[r²SCAN] hexagonal BNb₂Sn₃Zr₃ (P6₃/mcm, #193): net magnetic moment = 0.0 μB/atom
[r²SCAN] orthorhombic AlGe₂Ho₂ (Immm, #71) (remark: 4f levels left out): calculated band gap = 0.0 eV
[r²SCAN] rhombohedral CN₄ThZr (R3m, #160): density = 5.85 g/cm³, cohesive energy = 6.77 eV/atom
[r2SCAN+rVV10] hexagonal thorium ditelluride (P6̄2m, #189): density = 8.62 g/cm³, energy above competing phases = -44 meV/atom, cohesive energy = 5.21 eV/atom, states at Fermi level = 0.05 per eV per atom